{"formula": "trirutile Ta₂VO₆", "xc": "r2SCAN+U", "calculated min. direct gap [eV]": 0.87}
{"formula": "Cd₃Sc₂Ge₃S₁₂", "sg": "P312, trigonal", "xc": "a learned potential, at 300 K with vibrations, on a structure that the potential relaxed and DFT didn't", "volume at 300 K from a machine-learned potential including vibrational effects [Å³ per atom]": 29.65}
{"formula": "Li₅MgZnAs₃", "sg": "P3m1, trigonal", "xc": "DD-RSH-CAM with spin-orbit coupling", "calculated E_gap [eV]": 1.58}
{"formula": "BiNiO₄", "sg": "I4₁md, tetragonal", "xc": "r2SCAN+U", "shear modulus G [GPa]": 57, "Young's modulus of elasticity [GPa]": 152}
{"formula": "HgCdZn", "sg": "Fmmm, orthorhombic", "xc": "r2SCAN+rVV10", "transport spin polarisation Pt (negative for minority spin) [%]": 0.00, "√⟨v_F²⟩ [10⁵ m/s]": 13.01, "smallest principal value of the plasma frequency tensor [eV]": 6.90, "ρλ product [10⁻¹⁶ Ω m²]": 11.3, "resistivity–mean free path product along the most favorable axis [10⁻¹⁶ Ω m²]": 9.5, "resistivity scaling figure of merit ρ0 × λ (worst axis) [10⁻¹⁶ Ω m²]": 13.8}
{"formula": "ZnSc8Hf6N15", "sg": "R-3m", "case": "(0001) surface", "xc": "DFT-r2SCAN", "work function φ [eV]": 4.25}
{"formula": "Cs₂Au₅In₈", "sg": "P3̄m1, trigonal", "xc": "DFT-r2SCAN", "atomic volume [Å³ per atom]": 29.3}
{"formula": "SrAcGaTiO₆", "sg": "F4̄3m, cubic", "xc": "DFT-r2SCAN", "calculated E_gap [eV]": 3.54}
{"formula": "Bi₈SiF₆", "sg": "C2/c, monoclinic", "xc": "DFT-HSE06", "calculated E_gap [eV]": 0.53}
{"formula": "NdTiTaO6", "sg": "P312", "xc": "r2SCANh, of the electrons alone, at long wavelengths", "birefringence Δn": 0.209, "real part of the refractive index": 2.081}
{"formula": "distrontium nitride", "sg": "R3̄m, rhombohedral", "xc": "DFT-r2SCAN", "TD-DFT optical penetration depth δp at λ = 30.4 nm [nm]": 30.7, "TD-DFT optical penetration depth δp at λ = 58.4 nm [nm]": 16.1, "30.4 nm reflectivity calculated with time-dependent DFT [%]": 0.86, "58.4 nm reflectivity calculated with time-dependent DFT [%]": 2.2}
{"formula": "Ca₂GeTeO₇", "sg": "Imma, orthorhombic", "case": "start: r²SCAN, carriers: holes", "xc": "G0W0@r2SCAN, with spin-orbit coupling where it matters, at 300 K", "valence-band density of states mass from G₀W₀ [m0]": 3.17}
{"formula": "δ′-LiAl₃", "xc": "DFT-r2SCAN", "atomic volume [Å³ per atom]": 16.0}
{"formula": "Ag₂CdP₈", "sg": "P2₁/c, monoclinic", "case": "temperature: 300, bands: hse06, carriers: holes, doping: 19", "xc": "perturbation theory (r2SCAN)", "AMSET input high-frequency relative permittivity": 12.1}
{"formula": "Lu₂PtTe₂", "sg": "R3̄m, rhombohedral", "xc": "r2SCAN+rVV10", "enthalpy of formation [eV per atom]": -1.11}
{"formula": "Mg₅Cd₂Ga", "sg": "I4/mcm, tetragonal", "xc": "DFT-r2SCAN", "bandwidth of hyperbolic dispersion [eV]": 0.00, "chroma C*": 1, "CIELAB lightness": 94, "a* value": 1, "b* (yellowness/blueness)": 0.0, "lowest principal plasma energy [eV]": 5.43}
{"formula": "Co₇ZnB₄", "sg": "Amm2, orthorhombic", "xc": "DFT-r2SCAN", "E_hull (compound itself excluded from the hull) [meV per atom]": 70, "N(EF) [per eV per atom]": 0.47}
{"formula": "ZnSi₂S", "sg": "R3m, rhombohedral", "case": "temperature: 300, mass of: Zn, mass: 28.1", "xc": "Boltzmann equation in r2SCAN+rVV10, with Zn's mass set to 28.1", "off-diagonal share of the phonon thermal conductivity at 300 K from r2SCAN Boltzmann transport with one atomic species assigned a different mass [%]": 0.47, "relative weight of four-phonon processes in the scattering of heat-conducting phonons at 300 K after changing the mass of one atomic species (r2SCAN Boltzmann transport) [%]": 7.8, "phonon mean free path at 50% cumulative lattice thermal conductivity at 300 K (BTE, r2SCAN, one element's mass changed) [nm]": 132.7, "lattice thermal conductivity along the a axis at 300 K from the Boltzmann transport equation in r2SCAN with the atomic mass of one element changed [W m⁻¹ K⁻¹]": 32.34, "b-axis lattice thermal conductivity at 300 K (BTE, r2SCAN) with the atomic mass of one element changed [W m⁻¹ K⁻¹]": 32.34, "r²SCAN Boltzmann transport lattice thermal conductivity κ_lat along c at 300 K with an artificial mass for one element [W m⁻¹ K⁻¹]": 28.64}
{"formula": "Al₂Mo₃N₆", "sg": "P6₃/mcm, hexagonal", "case": "(101̄3) face", "xc": "r2SCAN+rVV10", "surface energy per unit area [J/m²]": 3.15}
{"formula": "nickel(IV) oxide", "sg": "Pnnm, orthorhombic", "xc": "r2SCAN+U", "crystallographic density Dx [g/cm3]": 5.46, "E_hull (compound itself excluded from the hull) [meV per atom]": 40}
{"formula": "indium orthovanadate", "sg": "I4₁/amd, tetragonal", "xc": "DFT-r2SCAN", "total magnetic moment per atom [μ_B/atom]": 0.00}
{"formula": "W3B4", "sg": "Immm", "xc": "DFT-r2SCAN", "enthalpy of formation [eV per atom]": -0.25}
{"formula": "Cu₃Al", "sg": "C2/m, monoclinic", "xc": "DFT-r2SCAN", "enthalpy of formation [eV per atom]": -0.20, "observed": "Cu3Al (phase not stated): formation enthalpy -16.8 kcal/mol (298 K)"}
{"formula": "Nd(OH)3", "sg": "P63/m", "xc": "DFT-r2SCAN", "atomic volume [Å³ per atom]": 9.6}